Computed values

When vacancy-mediated diffusion of substitutional Mg paired with a vacancy on the Ni sublattice along the Σ3 (112)[1-10] symmetric tilt boundary of CsCl-type NiAl is calculated with DFT (r2SCAN) (remark: not checked against measurements; may depend on the cell's width), the energy of the defect at the boundary minus that of the same defect in bulk NiAl is -0.60 eV.